Simulation summary

## AlN(10-10), with one F on each top Al and one H on each top N, after adsorbing 8.6 HF per nm², removal of one surface atom as NH3(g), 0.93 nm^2 surface supercell
rev-vdW-DF2//r2SCAN+rVV10 results
remark: not checked against measurements; a rebuilt layer, which a real surface needn't reach; an upper bound
removal energy at the easiest site found, with any ligands taken from the surface: 1.63 eV

## Cu(110) slab, initially bare, with F surface coverage of 2.8 atoms per square nanometre, removal of one surface atom as CuF2(g), 0.72 nm^2 surface supercell
RPBE//r2SCAN+rVV10 results
remark: not checked against measurements; an upper bound
removal energy at the easiest site found, with any ligands taken from the surface: 3.14 eV

## initially clean MgO(100) with 8.5 adsorbed HBr molecules per nm², removal of one surface atom as H2O(g), 1.41 nm^2 surface supercell
r2SCAN+rVV10 results
remark: not checked against measurements; a rebuilt layer, which a real surface needn't reach; an upper bound
removal energy at the easiest site found, with any ligands taken from the surface: 2.41 eV

## Ni(111) slab, initially bare, with Cl surface coverage of 19.2 atoms per square nanometre, removal of one surface atom as NiCl2(g), 0.62 nm^2 surface supercell
r2SCAN+rVV10 results
remark: not checked against measurements; a lower structure may exist; a rebuilt layer, which a real surface needn't reach; an upper bound; its electronic state is in doubt
removal energy at the easiest site found, with any ligands taken from the surface: 2.69 eV

## H-terminated Si(110) (one H per top Si atom) with 4.8 HCl per nm² adsorbed, removal of one surface atom as SiCl2(g), 1.25 nm^2 surface supercell
r2SCAN+rVV10 results
remark: not checked against measurements; a rebuilt layer, which a real surface needn't reach; an upper bound
removal energy at the easiest site found, with any ligands taken from the surface: 1.96 eV

## hydroxylated rutile SnO2(110), with 4.7 terminal OH and 4.7 bridging OH per nm², after adsorbing 3.1 HF per nm², removal of one surface atom as H2O(g), 1.29 nm^2 surface supercell
HSE06//r2SCAN+rVV10 results
remark: not checked against measurements; an upper bound; sensitive to the slab's thickness
removal energy at the easiest site found, with any ligands taken from the surface: 0.69 eV

## Al(111) slab, initially bare, with Cl surface coverage of 1.2 atoms per square nanometre, removal of one surface atom as AlCl(g), 0.83 nm^2 surface supercell
rev-vdW-DF2//r2SCAN+rVV10 results
remark: not checked against measurements; an upper bound
removal energy at the easiest site found, with any ligands taken from the surface: 2.16 eV

## F-covered InP(110) at a coverage of 12.2 F atoms/nm², starting from the clean surface, removal of one surface atom as In(g), 1.47 nm^2 surface supercell
RPBE//r2SCAN+rVV10 results
remark: not checked against measurements; a rebuilt layer, which a real surface needn't reach; an upper bound
removal energy at the easiest site found, with any ligands taken from the surface: 3.81 eV

## initially unpassivated, dimerized germanium (100) in the buckled p(2×2) structure, after adsorbing 4.7 bromine atoms per nm², removal of one surface atom as GeBr4(g), 1.28 nm^2 surface supercell
r2SCAN+rVV10 results
remark: not checked against measurements; an upper bound
removal energy at the easiest site found, with any ligands taken from the surface: 4.84 eV

## (010) surface of β-Ga₂O₃, hydroxylated with 5.8 terminal and 5.8 bridging OH groups per nm², following adsorption of 4.4 HF per nm², removal of one surface atom as GaF3(g), 1.37 nm^2 surface supercell
rev-vdW-DF2//r2SCAN+rVV10 results
remark: not checked against measurements; an upper bound
removal energy at the easiest site found, with any ligands taken from the surface: 5.38 eV

## initially bare ZrO₂(-111) (monoclinic phase), 6.8 O/nm² exchanged, 2 Cl in for every O out, removal of one surface atom as ZrCl4(g), 1.33 nm^2 surface supercell
r2SCAN+rVV10 results
remark: not checked against measurements; a rebuilt layer, which a real surface needn't reach; an upper bound
removal energy at the easiest site found, with any ligands taken from the surface: 1.13 eV

## Ir(111) slab, initially bare, with Br surface coverage of 7.9 atoms per square nanometre, removal of one surface atom as IrBr3(g), 0.76 nm^2 surface supercell
rev-vdW-DF2//r2SCAN+rVV10 results
remark: not checked against measurements; an upper bound
removal energy at the easiest site found, with any ligands taken from the surface: 6.17 eV